DFT results

Within EAM (force field), Pt$_7$Pb (space group Fm$\bar{3}$m) ((110) biaxial strain, ε = +1%) is found to have an energy relative to the unstrained cell of 0.718 meV/atom and a mean in-plane stress, positive in tension of 0.739 GPa.

CdHfF$_6$ (space group P4/mmm) ((001) biaxial strain, ε = -0.75%) was studied in PBEsol, where its energy relative to the unstrained cell equals 1.934 meV/atom and its mean in-plane stress, positive in tension equals -1.772 GPa.